Simulation summary

According to DD-RSH-CAM, a F(O) center in hexagonal Y(OH)₃ (space group #176) has an E(+1/-1) - E_VBM of 5.18 eV and an E_CBM - E(+1/-1) of 2.43 eV.
At the r2SCAN with HSE06 band edges level, F on O's site in BaPd(SO4)2 (space group C2/m) (site 4i at 0.36 0 0.03) shows an E(+1/0) - E_VBM of 2.16 eV, an E_CBM - E(+1/0) of 1.17 eV, an E(0/-1) - E_VBM of 2.22 eV and an E_CBM - E(0/-1) of 1.11 eV.
At the DD-RSH-CAM level, Li on Sr's site in SrSnO3 (space group Imma) (remark: The perfect crystal gains by a distortion that a defect or a carrier set off in another calculation, so it is probably unstable at 0 K, and these numbers are for the undistorted form) shows an E(0/-1) - E_VBM of 1.91 eV and an E_CBM - E(0/-1) of 2.91 eV.
At the DD-RSH-CAM level, Se vacancy in As2SeS2 (space group P21/c) (remark: further charges may be stable) shows an E(+2/0) - E_VBM of 0.88 eV, an E_CBM - E(+2/0) of 1.07 eV, an E(0/-1) - E_VBM of 1.55 eV and an E_CBM - E(0/-1) of 0.40 eV.
At the HSE06 level, the Ca(Zr)–Hᵢ center in monoclinic ZrO₂ (space group #14) shows an E(-1/-3) - E_VBM of 4.46 eV and an E_CBM - E(-1/-3) of 0.74 eV.
According to DD-RSH-CAM, a Hfᵢ center in ordered Hf₀.₈₇₅Zr₀.₁₂₅O₂ (space group #1) has an E(+4/+3) - E_VBM of 4.63 eV and an E_CBM - E(+4/+3) of 2.32 eV.
At the r2SCAN with HSE06 band edges level, interstitial O in Sm2CoScO6 (space group P21/c) (remark: further charges may be stable; 4f levels left out) shows an E(0/-2) - E_VBM of 3.09 eV and an E_CBM - E(0/-2) of 1.21 eV.
At the HSE06 level, interstitial S in zinc-blende CdS (space group F-43m) (remark: further charges may be stable) shows an E(+2/+1) - E_VBM of 0.41 eV, an E_CBM - E(+2/+1) of 1.70 eV, an E(+1/0) - E_VBM of 0.68 eV and an E_CBM - E(+1/0) of 1.43 eV.